First-principles data

We ran HSE06-D3(BJ)//r2SCAN+rVV10 with a CCSD(T) cluster correction on the reaction BH3(g) → BH2* + H* (dissociative adsorption) at the two atoms of the upper terrace's last dimer (bare Si and bare Si) on otherwise H-covered Si(001)-2×1 with rebonded SB steps (4.73 nm² cell) (remark: not checked against measurements) and found that its adsorption energy of the reactant before it reacts (negative values mean binding) is -1.90 eV and its reaction energy relative to the separated reactants is -1.95 eV.